Computed values

* LiSrGaN2 (space group C2/m), site: Sr2: r²SCAN+U ΔSCF, scaled to measurement first 4f-to-5d absorption energy E_abs of Ce(III) 2.30 eV, Ce³⁺ 5d → 4f emission band position 2.05 eV